K2TiWO6 in R3m was studied in r²SCAN, static, by perturbation theory, where its powder average of the second-order non-linear coefficient d at zero frequency equals 19.95 pm/V and its maximum static SHG coefficient for parallel polarizations equals 25.56 pm/V.
KAg2SbS4 in #121 was studied in DFT-r2SCAN, where its heat of formation equals -0.49 eV per atom.